Pb (Fm-3m), resistance: 4, gap: 1.58
functional: a qubit's simulation
qubit's frequency: 44.7 GHz